DFT results

compound & space group & case & method & remark & result \\
\hline
amorphous Ta₂O₅ with 4.7 OH/nm² & - & reaction Si(nPr)(OMe)3 → Si(nPr)(OMe)2* + OMe* (Si(nPr)(OMe)3 = trimethoxy(propyl)silane), lateral cell area: 1.27 nm² & rev-vdW-DF2//r²SCAN+rVV10 & r2SCAN+rVV10 missed its lab check on barriers; one patch of a glass that a learned potential made; the slab has a lower form & E_a from the adsorbed state 0.71 eV; apparent activation energy relative to the separated reactants -0.62 eV \\
otherwise clean Si(001)-2×1 & - & reaction SiH3* → SiH2* + H* (decomposition of an adsorbed fragment; the group's H moves to a surface Si atom that is three or more bonds from its site, and its Si atom bonds to a surface Ge atom that is bonded to its site) at the two atoms of one dimer (Si-SiH3 and Ge-H), 2.36 nm² cell & r²SCAN+rVV10 & not checked against measurements; a bare dimer is flat rather than buckled in some state & energy of reaction 0.02 eV; energy of reaction to the product, lowest-energy site found -0.91 eV \\
first transition state in the aqueous cleavage of the Si-N bond of SiH-NH at a corner of the cage Si4(NH)6, whose other corners bear H (a cluster model of silicon nitride) by HF with H3O⁺ & - & 3 further explicit waters, etchant at 1 mol/L, its parts already together, associative path; at this point: Si-F forms and 3 H transfers & B3LYP-D4/C-PCM & - & internuclear distance of the scissile Si–N bond to the leaving group 1.893 Å; magnitude of the unstable-mode frequency 157 cm⁻¹; length of the partially formed Si-F bond 2.334 Å; ∠(incoming group···central atom–leaving group) 172 deg \\
gaseous (tert-butylimido)tris(diethylamido)tantalum (Ta(NtBu)(NEt2)3) & - & N atom (bonded to C and Ta), single molecule in vacuum & RPBE ΔSCF on r²SCAN+rVV10 geometries & its lab check passed, but lacked some of these elements & N 1s ionization potential (IP, relative to vacuum, aligned to one experimental line) 401.47 eV; XPS chemical shift of N 1s vs. N bonded to 3 H in NH₃(g) -4.05 eV \\
BaSnO₃ crystallized in a perovskite lattice & - & biaxially strained (001) film, ε = -3%, space group I4/mcm & r²SCAN+rVV10 & not checked against measurements & elastic strain energy relative to the stress-free state 141.2 meV per formula unit; average in-plane stress (tensile positive) -10.8 GPa \\
SiH2OC(CF3)(CHC(CF3)(O)) adsorbed on Cu(111) & - & - & rev-vdW-DF2 & some starts fell apart, so it may be short-lived & longest Si–H bond in the adsorbed species 1.58 Å; longest C–F bond in the adsorbed species 1.36 Å \\
amorphous Ga2O3 & - & one H2 molecule & rev-vdW-DF2 on r²SCAN+rVV10 geometries & not checked against measurements; a learned potential made the glass; for the intact gas, which may also react with the glass; in some cells a lower site may be missing & median migration energy E_m of 5 model cells (deepest site to the peak of the lowest-barrier path across the glass) 1.70 eV \\
InGaZnO₄ (amorphous) & - & without defects & DFT (r2SCAN) & such values missed their lab check; a learned potential made the glass & per-sample mean magnitude of the ¹⁷O nuclear quadrupole coupling constant C_Q, averaged across 8 quenched samples 3.62 MHz; smallest site-averaged ¹⁷O C_Q magnitude among 8 quenched models 3.27 MHz; mean absolute C_Q(¹⁷O), max. of 8 quenched samples 3.85 MHz; scatter (1σ) of the mean size of the quadrupole coupling C_Q of ¹⁷O (over 8 quenched samples) 0.18 MHz; mean size of the quadrupole coupling C_Q of ⁶⁷Zn (mean over 8 quenched samples) 22.2 MHz; mean size of the quadrupole coupling C_Q of ⁶⁷Zn (lowest of 8 quenched samples) 19.5 MHz \\
H-covered Ge(110) & - & reaction SiH4(g) + H* → SiH3* + H2(g) (exchange with a surface group; the molecule's Si atom gives one of its own H atoms to the leaving group, and takes the surface's) at a surface Ge atom, 1.36 nm² cell & transition-state theory on rev-vdW-DF2//r²SCAN+rVV10 & not checked against measurements; a lower path may exist & log₁₀ of the rate of crossing the barrier from the gas, per free site, in s⁻¹, at p = 1 Torr and T = 300 °C -12.7; log₁₀ of the rate of crossing the barrier from the gas, per free site, in s⁻¹, at p = 1 Torr and T = 400 °C -9.9; log₁₀ of the rate of crossing the barrier from the gas, per free site, in s⁻¹, at p = 1 Torr and T = 500 °C -7.8 \\
wurtzite GaN with Zn on 4.17% of the cation sites and O on 4.17% of the anion sites & - & stress-free, one quasi-random Ga46Zn2N46O2 cell & DFT-LDA & not checked against measurements & static dielectric constant perpendicular to c at fixed strain 9.80; ε_zz (static, z ∥ c) at constant strain 10.79 \\
zinc-blende InAs & F-43m & Sb on As's site, neutral & DFT (r2SCAN) & - & Sb displacement from the ideal lattice site 0.00 Å \\
isolated neutral Li–Sc diatomic system & - & spin treatment: unrestricted, state: lowest found & scalar-relativistic LDA & unlike r2SCAN's & net number of unpaired electrons at 0.15 Å 2 \\
F⁻ + SF₅⁺ ion-pair channel of gas-phase SF₆ under electron impact & - & - & r²SCAN-D4//ωB97X-D3(BJ) & not checked against measurements & minimum energy thermochemically required for the reaction at 0 K 10.72 eV \\
cyclo[CH₂CH₂CH₂CHCH]_ads → cyclo[CH₂CH₂CHCHCH]_ads + H_ads at the nickel (111) surface & - & - & r²SCAN+rVV10//rev-vdW-DF2 & not checked against measurements & surface reaction energy ΔE, each adsorbate in its own cell -0.11 eV \\
wurtzite Al₀.₆₇Sc₀.₃₃N(0001) film sandwiched between two Al(111) electrodes under short-circuit boundary conditions & - & 8 cation planes thick, ordered alloy with zigzag chains of the rarer cation, fcc Al strained to fit the film, abrupt single-domain model, with 1/3 H added for each outermost cation at its top interface & PBEsol on r²SCAN+rVV10 geometries & not checked against measurements; an electrode reconstructed; such voltages were far off in lab checks, mostly with the wrong sign & built-in bias from the top-minus-bottom electron barrier difference at zero electric displacement -0.04 V \\
α-cristobalite SiO2(101) with 4.9 single silanols per nm² & - & O atom (in C6H19GaHfN3O2; bonded to H and Ga; accepting an H bond from O) of the adsorbed product of the step Ga-O-H* + Hf(NMe2)4 → Ga-O-Hf(NMe2)3* + HNMe2 (earlier: GaMe3 binds at O-H and loses Me as CH4, then H2O replaces the grafted group's Me with OH, releasing CH4 (twice)), coverage 0.61 per nm² & r²SCAN ΔSCF on r²SCAN+rVV10 geometries & not checked against measurements; the product may have lower forms & XPS chemical shift of O 1s vs. O bonded to 2 H in H₂O(g) -1.96 eV; O 1s XPS shift due to initial-state effects, relative to O with 2 bonded H neighbors in H₂O vapor 0.42 eV; final-state component ΔE_final of the O 1s shift from O bonded to 2 H in H₂O gas -2.38 eV \\
anatase TiO₂ supercell of 16 formula units with 2 Ti replaced by Nd and 1 O vacancy & - & most favorable arrangement found, P1 symmetry, no external stress, a ≤ b in the ideal anatase frame & DFT-LDA & not checked against measurements; the cell is polar, so this may be a frozen ferroelectric's response; includes local shifts around the defects & P_ion (formal charges) 7.7 μC cm⁻² \\
SiBr(a) → Br(a) + Si(a) dissociation step on the Si-terminated (112) facet of tetragonal MoSi₂ & - & - & RPBE//rev-vdW-DF2 & not checked against measurements; the surface itself rearranges & surface reaction energy ΔE, each adsorbate in its own cell -0.61 eV \\
[NbO₂(OH)₃]²⁻ in aqueous solution & - & distorted trigonal bipyramidal, singlet & B3LYP-D4/C-PCM with no outer waters & - & bond distance between niobium and the oxo oxygen 1.803 Å; min. bond length (Nb-OH) 2.055 Å; d_max(Nb–OH) 2.088 Å \\
Al(111) with 0.9 Br per nm² on its terrace & - & etch step *AlBr + *Br → AlBr2(g) (the Al is an adatom, and takes Br from the terrace), 1.10 nm² cell & transition-state theory on rev-vdW-DF2//r²SCAN+rVV10 & not checked against measurements; the products lie above the transition state; the saddle may be that of another motion & log10(k/s⁻¹) for barrier crossing at 25 °C 11.8; log10(k/s⁻¹) for barrier crossing at 250 °C 12.1; log10(k/s⁻¹) for barrier crossing at 600 °C 12.2 \\
Al(CH3CH(CH2)CH3)(CH3O) adsorbed on Al-terminated Al3Ta(110) & - & - & rev-vdW-DF2 & this method missed its lab check & formation energy w.r.t. Al(s) + CH₄(g) + H₂O(g) + H₂(g) 1.32 eV \\
amorphous In-Ga-O with In:Ga = 1:1 & - & O atom (bonded to 2 In and 1 Ga; 2.47 Å from the defect) at interstitial H (charge -1; as H on metal; nearest metals Ga at 1.8 Å, In at 2.0 Å, In at 2.7 Å, In at 3.1 Å and In at 3.4 Å) & DFT (r2SCAN) & such values missed their lab check; a learned potential made the glass; usually not the lowest form at this charge; includes a lasting rearrangement of the glass & ¹⁷O NMR quadrupolar coupling parameter C_Q 4.77 MHz; quadrupolar asymmetry parameter η_Q 0.22 \\
orthorhombic dinickel silicide & - & single-crystalline, (001) top surface, I ∥ [010], specularity parameter p = 0 at all surfaces & r²SCAN + a Boltzmann size-effect model & not checked against measurements; its bulk resistivity comes from a calculation that missed its lab check & square-wire resistivity at 295 K and 5 nm linewidth 38.8 uOhm cm; square-wire resistivity at 295 K and 10 nm linewidth 27.5 uOhm cm; square-wire resistivity at 295 K and 20 nm linewidth 21.8 uOhm cm \\
amorphous indium gallium zinc oxide with an atomic ratio of In:Ga:Zn = 3:2:1 & - & O atom (bonded to 2 In and 1 Ga at 1.85 to 2.25 Å), non-defective cell, melt-quench realization 1 & DFT (r2SCAN) & such values missed their lab check; a learned potential made the glass & ¹⁷O NMR quadrupolar coupling parameter C_Q 5.11 MHz; quadrupolar asymmetry parameter η_Q 0.32 \\